* CdS in R3m, uniaxially strained by -3% along [1$\bar{1}$00]: TASK calculated band-gap energy 2.6 eV; vs experimental value: unstrained CdS (phase not stated): band gap = 2.4 eV (direct, bulk)